- RbKNa2S2 in P4mm: r2SCAN+rVV10 hole mass (in the ab plane) 1.7 m_e, hole mass (along c) 11 m_e